Simulation summary

Calculations on MnPtZn2 in I4/mmm (at 3 GPa) with OFR2 yield a density of states within about 0.2 eV of the Fermi level of 0.254 states/eV per atom, a mean Fermi velocity of 7.751 10⁵ m/s, a spin polarisation near the Fermi level of -9.09 % and a largest spin moment on one atom of 3.596 μB. Calculations on C3 Ge2 Si4 Sn1 in Imm2 ((100)-plane biaxial strain: -0.5%) with rev-vdW-DF2 yield a density of states within about 0.2 eV of the Fermi level of 0.175 states/eV per atom, an energy relative to the unstrained cell of 0.335 meV/atom and a mean in-plane stress, positive in tension of -0.639 GPa. Calculations on Pt2Ni2AgRu3 in I4mm with DFT (PBEsol) yield a density of states within about 0.2 eV of the Fermi level of 1.519 states/eV per atom. With DFT-LDA, we obtain for Co1 Ga2 Ta1 in Cmcm a density of states within about 0.2 eV of the Fermi level of 0.510 states/eV per atom. With BEEF-vdW, we obtain for BaAu4Sb2 in R-3m a density of states within about 0.2 eV of the Fermi level of 0.242 states/eV per atom. Calculations on Ir3GaB in R-3m with r2SCAN meta-GGA yield a density of states within about 0.2 eV of the Fermi level of 0.689 states/eV per atom. With MS0, we obtain for Mn2 N1 in Pnnm ((001)-plane biaxial strain: +2%) a density of states within about 0.2 eV of the Fermi level of 0.426 states/eV per atom, a spin polarisation near the Fermi level of 6.12 %, a largest spin moment on one atom of 2.525 μB, an energy relative to the unstrained cell of 7.911 meV/atom and a mean in-plane stress, positive in tension of 8.470 GPa. In the lab, unstrained Mn2 N1 (orthorhombic, Pbcn) shows an ordered moment of 1.6 μB (for Mn, 120 K). With vdW-DF3-opt1, we obtain for In2 N1 Ti6 in P4/mmm a density of states within about 0.2 eV of the Fermi level of 1.237 states/eV per atom. With DFT (PBEsol), we obtain for Al2 Co1 Fe1 in P4/mmm a density of states within about 0.2 eV of the Fermi level of 0.736 states/eV per atom, a mean Fermi velocity of 2.829 10⁵ m/s, a spin polarisation near the Fermi level of -56.66 % and a largest spin moment on one atom of 0.557 μB. With r2SCAN meta-GGA, we obtain for Ag1 F6 Re1 in R-3 (remark: doubtful) a density of states within about 0.2 eV of the Fermi level of 0.690 states/eV per atom. With r2SCAN meta-GGA, we obtain for Ag5 Ge1 in Amm2 a density of states within about 0.2 eV of the Fermi level of 0.293 states/eV per atom. With optB88-vdW, we obtain for Co4 Pd1 in R-3m (ferromagnetically ordered) a density of states within about 0.2 eV of the Fermi level of 1.012 states/eV per atom, a spin polarisation near the Fermi level of -68.02 % and a largest spin moment on one atom of 1.709 μB. Calculations on CoNiAl2 in P4/mmm with HSE06 hybrid DFT yield a density of states within about 0.2 eV of the Fermi level of 0.228 states/eV per atom and a mean Fermi velocity of 8.059 10⁵ m/s. Calculations on Ge1 Hf2 Nb1 Si2 in Cmmm (constrained to the Hf2VSi2Ge lattice) with DFT-LDA (remark: doubtful) yield a density of states within about 0.2 eV of the Fermi level of 0.471 states/eV per atom. With HSE06 hybrid DFT, we obtain for Al5 Co2 Ni1 Rh1 Ru1 in Amm2 (remark: doubtful: the cells may be in different spin or electronic states, so their differences needn't come from the stated change) a density of states within about 0.2 eV of the Fermi level of 0.192 states/eV per atom. Calculations on Ga1 N2 Ni1 Zr4 in P-6m2 with DFT (PBEsol) yield a density of states within about 0.2 eV of the Fermi level of 0.682 states/eV per atom.